DFT results

With r2SCAN, we obtain for the fluorine–gallium complex (F_C–Ga_Si) in 4H-SiC (4H polytype, charge +2, on the Si site with 4 C at 1.89 to 1.90 Å and the C site with 4 Si at 1.89 Å) (remark: such values missed their lab check) an initial-state C 1s BE shift vs. pristine bulk (one atom at 3.2 Å from the defect center, lower-valued of 2 distinct environments there) of 1.00 eV, an initial-state chemical shift of the carbon 1s binding energy, referenced to the perfect lattice, for the atom with the higher value of 2 distinct kinds lying 3.2 Å from the centre of the defect of 1.12 eV, a C 1s initial-state CLS (binding-energy scale, perfect-crystal reference) of one atom at a distance of 3.3 Å from the defect centre of 1.06 eV, a C 1s initial-state CLS (binding-energy scale, perfect-crystal reference) of one atom at a distance of 3.4 Å from the defect centre of 1.09 eV, an initial-state Si 2p BE shift vs. the perfect crystal (avg. of 2 atoms, 3.6 Å from defect center) of 0.46 eV and an initial-state Si 2p BE shift vs. the perfect crystal (avg. of 2 atoms, 3.9 Å from defect center) of 0.53 eV.